Computed values

diamond cubic elemental silicon, complex of a H interstitial and Ag at a substitutional site, charge -1, spin 1/2, about Cs symmetry, nucleus: Si with 3 Si at 2.31 to 2.32 Å and 1 Ag at 2.36 Å, 4.08 Å from the atom with the most spin by DD-PBE0 on HSE06 geometries (remark: not fully relaxed; rough, as it's sensitive to the k-mesh; the isotropic part lacks core polarization) => isotropic HFCC of ²⁹Si 10.8 MHz, silicon-29 dipolar hyperfine coupling constant (A∥ − A<sub>iso</sub>)/2 -0.63 MHz
amorphous InGaZnO4 of low density (5.53 g/cm³), O atom (bonded to 2 In and 2 Zn; 3.11 Å from the defect) at interstitial H (charge -1; as a hydroxyl; nearest metals In at 2.5 Å, In at 2.7 Å, Zn at 2.7 Å, In at 2.7 Å and In at 2.9 Å) by HSE06 on r²SCAN geometries (remark: such values missed their lab check; a learned potential made the glass; metals trap two of the electrons, and in HSE06 such forms are almost never as stable as charge +1; includes a lasting rearrangement of the glass; the sign means little, as η is near 1) => C_Q(¹⁷O) 2.47 MHz
V_O defect in amorphous In-Ga-Zn oxide, In/Ga/Zn = 1/1/2, averaged over sites, Fermi level at E<sub>C</sub>, chemical potential from ½O<sub>2</sub> by DD-PBE0 (remark: a learned potential made the glass; not checked against measurements) => E<sub>f</sub> (q = +2) 4.51 eV
gas-phase electron-impact dissociative ionization e + MoCl(CO)<sub>5</sub> → MoCl(CO)<sub>4</sub>⁺ + CO + 2e by ωB97M-V//ωB97X-D3(BJ) (remark: not checked against measurements; a ground state's spin is unsure) => thermochemical reaction threshold ΔE(0 K) 9.00 eV
amorphous In-Ga-Zn oxide (In:Ga:Zn = 4:1:1), In atom (neighbours O at 2.05, 2.07, 2.17, 2.23 and 2.29 Å; nearest metal Zn at 3.08 Å; 2.73 Å from the defect) at interstitial H (charge +1; as a hydroxyl; nearest metals Zn at 2.4 Å, In at 2.5 Å, In at 2.6 Å, In at 2.7 Å and In at 2.7 Å) by HSE06 ΔSCF on r²SCAN geometries (remark: not checked against measurements; a learned potential made the glass; without the cell's charged background, about 0.2 eV higher per unit of positive charge) => indium 3d core-level binding energy minus its mean value in the film without defects -0.02 eV
the reaction Ru(C6H6)(chd)* → Ru(cyclo[CCHCHCHCHCH])(chd)* + H* on Ru(0001) precovered with 5.0 O per nm², 1.59 nm² cell, chd: 1,3-cyclohexadiene by harmonic transition-state theory on RPBE//rev-vdW-DF2 (remark: may be too fast, as any rise to the separated fragments isn't counted; the reactant is unbound in this method, so this means little) => decadic logarithm of the forward rate coefficient in s⁻¹ at 200 °C 9.7, decadic logarithm of the forward rate coefficient in s⁻¹ at 300 °C 10.3, decadic logarithm of the forward rate coefficient in s⁻¹ at 400 °C 10.7
cubic Al1 Sc1 (Pm-3m, cubic), Cl at a vacancy trap on the Al sublattice, Cl coordination: 1 Al + 4 Sc by RPBE on rescaled r²SCAN geometries (remark: not checked against measurements) => interstitial Cl–vacancy binding energy without zero-point correction (positive = attractive) 2.01 eV, Cl–vacancy binding energy (relative to interstitial Cl, positive for attraction, with r2SCAN ZPE correction) 2.02 eV
the reaction SiH2Cl* → SiH2* + Cl* on Si-terminated TiSi(210) (axes b < c < a) by RPBE//rev-vdW-DF2 (remark: not checked against measurements) => reaction energy with each species adsorbed separately -0.19 eV